(101) surface of α-cristobalite SiO2 with a single-silanol density of 4.9 nm⁻², etch step (*O)3SiCl + HCl(g) + H2O(g) → (*O)2SiCl2 + *OH + H2O(g) (HCl breaking the Si-O back bond, with H2O as the proton's relay), 1.63 nm² slab model by HSE06-D3(BJ)//r2SCAN+rVV10 with a ωB97M-V cluster correction (remark: not checked against measurements; a better way to the gas may need less) → energy required to desorb the volatile reaction product 0.34 eV